{"compound": "La2Rh3ZnSi4", "space_group": "P-4m2", "system": "neutral Zn vacancy, 40-atom cell, from the pure elements", "method": "DFT-r2SCAN", "E_form [eV]": 1.3}
{"compound": "In3AlAs2Sb2", "space_group": "P1", "system": "neutral Sb-on-In antisite (site 2 of 3), 32-atom cell, from the pure elements", "method": "DFT-PBEsol", "remark": "doubtful", "E_form [eV]": 1.4}
{"compound": "Ag4 Cu1", "space_group": "I4/mmm", "system": "neutral antisite silver on the copper sublattice (AgCu), 25-atom supercell, Cu-rich conditions", "method": "DFT-r2SCAN", "E_form [eV]": -0.1}
{"compound": "Ti2TaFe", "space_group": "P4/mmm", "system": "neutral Ti-on-Ta antisite, 32-atom cell, from the pure elements", "method": "MACE-MPA-0 (machine-learned potential)", "E_form [eV]": -0.2}